DFT results

| Crystal | System | Functional | Remark | Result |
|---|---|---|---|---|
| bare Pd(111) substrate | ordered monolayer of the phosphonic acid C12H27O3P (R-PO(OH)2 → RPO3H* + ½ H2, R = dodecyl), packing density 3.81 molecules/nm², 1 per supercell | optB88-vdW on rev-vdW-DF2 geometries | this kind of calculation missed its lab check; r2SCAN+rVV10's magnetism here may be an artefact; such changes were mostly too negative; noisy by about 0.05 eV | work function difference (coated minus uncoated) -1.18 eV |
| bare Cu(100) substrate | ordered monolayer of the carboxylic acid C7HF5O2 (R-COOH → RCOO* + ½ H2, R = pentafluorophenyl), packing density 3.94 molecules/nm², 2 per supercell | BEEF-vdW on rev-vdW-DF2 geometries | this kind of calculation missed its lab check; such changes were mostly too negative | work function difference (coated minus uncoated) 0.77 eV |
| adsorbate-free monoclinic ZrO₂(001) surface | ordered monolayer of the sulfonic acid C12H26O3S (R-SO3H → RSO3* + H*, R = dodecyl, H* on a surface anion), packing density 3.73 molecules/nm², 1 per supercell | BEEF-vdW on rev-vdW-DF2 geometries | this kind of calculation missed its lab check; such changes were mostly too negative; the surface may rebuild to a lower form | change in work function after coating, taken as the vacuum-level step with band bending neglected -0.88 eV |
| bare Ag(111) substrate | ordered monolayer of the phosphonic acid C12H24F3O3P (R-PO(OH)2 → RPO3H* + ½ H2, R = 12,12,12-trifluorododecyl), packing density 3.47 molecules/nm², 1 per supercell | r2SCAN+rVV10 on rev-vdW-DF2 geometries | this kind of calculation missed its lab check; such changes were mostly too negative | work function difference (coated minus uncoated) 0.72 eV |